zinc-blende SiGe (F-43m), interstitial H, an ordered alloy, net spin 1 μB at charge 0 and 0 μB at charge -1 by HISS (remark: one charge is never the lowest (negative U); this method missed its lab check) => transition level above valence band (0/-1) 0.36 eV, transition level below conduction band (0/-1) 0.99 eV
MoO2Cl2/Si(100)-(2×1) with NH2 and H on opposite ends of each dimer and every NH2 on the same side of the row, coverage 0.85 per nm², intact by RPBE-D3//r2SCAN+rVV10 (remark: not checked against measurements; at best metastable, as a reacted form is lower in r2SCAN+rVV10) => adsorption energy (negative if bound) -1.02 eV
bare ruthenium(0001), reaction HfCp(NMe2)3 → Hf(C5H5)(NMe2)2* + NMe2* (HfCp(NMe2)3 = (cyclopentadienyl)tris(dimethylamido)hafnium) at a full inhibitor layer of N,N-dimethylaniline (bound by PhNMe2 → C8H10N* + ½ H2; 1.9 per nm²), 1.57 nm² cell by rev-vdW-DF2//r2SCAN+rVV10 (remark: not checked against measurements; from a constrained structure, not a true saddle; the inhibitors move aside, over an unknown barrier) => transition-state energy (relative to the separated reactants) 2.41 eV, activation barrier (from the adsorbed state) 3.08 eV, shift of the transition-state energy by the inhibitor (inhibited less uninhibited surface, each at its best site) 4.18 eV
gaseous MoCpF2⁺, triplet, cation of: (cyclopentadienyl)difluoromolybdenum by B2GP-PLYP-D3(BJ)//ωB97X-D3(BJ) (remark: the singlet is spin-contaminated, so the true gap may differ much; a ground state's spin is unsure) => electronic energy of the singlet relative to the triplet 0.17 eV
product complex of the gas-phase reaction Si(CH3)2(N(CH3)2)2 + Si(NH2)4 → Si(CH3)2(NH2)(N(CH3)2) + Si(NH2)3(N(CH3)2), singlet; second reactant: a molecular model of an amino group; surface modeled: silicon nitride by PW6B95-D3(BJ)//ωB97X-D3(BJ) (remark: not checked against measurements) => enthalpy at 298 K relative to the separated reactants -24.2 kJ/mol
hydroxylated monoclinic ZrO2(-111) surface with a bridging OH density of 4.5 nm⁻², reaction O-Zr(NEtMe)3* + H2O → O-Zr(NEtMe)2(OH)* + HNEtMe (co-reactant's ligand exchange; following O-H* + Zr(NEtMe)4 → O-Zr(NEtMe)3* + HNEtMe; the grafted Zr is bonded to two O of the surface), 1.33 nm² cell by transition-state theory on rev-vdW-DF2//r2SCAN+rVV10 (remark: r2SCAN+rVV10 missed its lab check on barriers; the barrier may be largely the molecule's release from another site) => log10 of the rate of crossing the barrier in s⁻¹ (from the gas at 1 Torr, per free site, 200 °C) 2.9, log10 of the rate of crossing the barrier in s⁻¹ (from the gas at 1 Torr, per free site, 300 °C) 2.6, log10 of the rate of crossing the barrier in s⁻¹ (from the gas at 1 Torr, per free site, 400 °C) 2.5, log10 of the rate constant of crossing the barrier in s⁻¹ (from the adsorbed state, 100 °C) 1.4, log10 of the rate constant of crossing the barrier in s⁻¹ (from the adsorbed state, 200 °C) 3.9, log10 of the rate constant of crossing the barrier in s⁻¹ (from the adsorbed state, 300 °C) 5.4
α-quartz SiO2 (P3221), interstitial Zn by r2SCAN with HSE06 band edges (remark: a lower state may be missing) => highest stable charge 2 e, lowest stable charge -2 e
EI fragmentation MoCl2(CO) + e⁻ → [CO]⁺ + MoCl2 + 2e⁻ (gas phase) by B2GP-PLYP-D3(BJ)//ωB97X-D3(BJ) (remark: not checked against measurements; a ground state's spin is unsure) => thermochemical threshold energy at 0 K 15.10 eV